Simulation summary

AM05 run on TaNbSnO6 (Cm) (remark: doubtful: it includes the strain energy of another functional's geometry) finished: energy of mixing from Ta2SnO6 and Nb2SnO6 in the C2/m structure = -1.976 meV/atom